First-principles data

We ran r2SCAN on Cs₂SiS₃ (space group C2/m) (-0.75% strain applied along the [010] axis) and found that its strain energy Es is 0.197 meV per atom and its uniaxial stress (tension positive) is -0.252 GPa. We ran HSE06 on Zn5STe4 (space group Imm2) (remark: doubtful: it includes the strain energy of another functional's geometry) and found that its heat of formation is -0.6 eV/atom. When Hf2V2CN3 (space group Cmmm) is calculated with LDA, the heat of formation is -1.5 eV/atom. When Ni₂CuIn (space group P4/mmm) is calculated with PBEsol, the heat of formation is -0.1 eV/atom.